{"formula": "tetragonal La3Cu4SbO4S2Se2", "sg": "No. 107", "xc": "vdW-DF-cx", "remark": "doubtful: it includes the strain energy of another functional's geometry", "Cu2Sb2O2SSe–Cu2La2O2SSe mixing energy (P4mm endmembers as reference) [meV per atom]": -6.383}